| formula | symmetry | theory | result |
|---|---|---|---|
| RbNiIO6 | P312 | r²SCAN | number of electrons in occupied 4p states per Rb atom 6.0; occupied Rb 4p band center relative to the valence band maximum -8.06 eV; number of electrons in occupied 3d states per Ni atom 8.0; occupied Ni 3d band center relative to the valence band maximum -2.63 eV; number of electrons in occupied 5p states per I atom 1.4; occupied I 5p band center relative to the valence band maximum -6.05 eV |
| Sc5TeSe4 | Immm | r²SCAN | number of electrons in occupied 3d states per Sc atom 2.0; scandium 3d band centre (filled states only, Fermi level at zero) -3.14 eV; number of electrons in occupied 5s states per Te atom 1.7; tellurium 5s band centre (filled states only, Fermi level at zero) -13.18 eV; number of electrons in occupied 5p states per Te atom 4.7; tellurium 5p band centre (filled states only, Fermi level at zero) -4.74 eV |
| NaPdUSe3 | Cmcm | r²SCAN | number of electrons in occupied 4d states per Pd atom 9.2; occupied Pd 4d band center relative to the valence band maximum -2.38 eV; number of electrons in occupied 6d states per U atom 2.6; number of electrons in occupied 5f states per U atom 2.9; occupied U 5f band center relative to the valence band maximum -0.98 eV; number of electrons in occupied 4p states per Se atom 4.4 |
| Pd4Al3Ge | R3 | r²SCAN | number of electrons in occupied 4p states per Ge atom 2.7; germanium 4p band centre (filled states only, Fermi level at zero) -4.70 eV |
| NiPd12In3 | P4/mmm | r²SCAN | number of electrons in occupied 3d states per Ni atom 8.7; nickel 3d band centre (filled states only, Fermi level at zero) -1.76 eV; number of electrons in occupied 4d states per Pd atom 9.3; palladium 4d band centre (filled states only, Fermi level at zero) -2.56 eV; number of electrons in occupied 5s states per In atom 1.1; indium 5s band centre (filled states only, Fermi level at zero) -6.04 eV |
| Zn2Ga6Al3 | R-3m | r²SCAN | number of electrons in occupied 3p states per Al atom 1.9; aluminum 3p band centre (filled states only, Fermi level at zero) -4.89 eV |
| La2MgGa2 | P4/mbm | r²SCAN | number of electrons in occupied 5d states per La atom 2.2; lanthanum 5d band centre (filled states only, Fermi level at zero) -1.38 eV; number of electrons in occupied 4f states per La atom 0.1; lanthanum 4f band centre (filled states only, Fermi level at zero) -0.82 eV; number of electrons in occupied 4s states per Ga atom 1.2; gallium 4s band centre (filled states only, Fermi level at zero) -5.78 eV |
| SrAg3Au | Cmcm | r²SCAN | number of electrons in occupied 4d states per Ag atom 9.9; silver 4d band centre (filled states only, Fermi level at zero) -4.81 eV; number of electrons in occupied 5d states per Au atom 9.8; gold 5d band centre (filled states only, Fermi level at zero) -4.60 eV |
| CaMgCu17 | R3m | r²SCAN | number of electrons in occupied 3d states per Cu atom 9.8; copper 3d band centre (filled states only, Fermi level at zero) -3.08 eV |
| CsRbBi | R3m | r2SCAN+rVV10 | number of electrons in occupied 6p states per Bi atom 4.3; occupied Bi 6p band center relative to the valence band maximum -0.95 eV |
| YOBr | P4/nmm | r2SCAN+rVV10 | number of electrons in occupied 4d states per Y atom 1.2; occupied Y 4d band center relative to the valence band maximum -2.45 eV; number of electrons in occupied 2p states per O atom 4.9; occupied O 2p band center relative to the valence band maximum -1.99 eV; number of electrons in occupied 4p states per Br atom 5.4; occupied Br 4p band center relative to the valence band maximum -1.46 eV |
| Tl3PaSe4 | Cmmm | r2SCAN+rVV10 | number of electrons in occupied 6s states per Tl atom 1.9; occupied Tl 6s band center relative to the valence band maximum -4.88 eV; number of electrons in occupied 6p states per Tl atom 1.0; number of electrons in occupied 6d states per Pa atom 2.7; number of electrons in occupied 5f states per Pa atom 1.6; occupied Pa 5f band center relative to the valence band maximum -1.73 eV |